Simulation summary

Within PBEsol, Au2CO3 (space group P21/m) is found to have a mean distance from the Au site to its 3 nearest neighbours of 2.288 Å.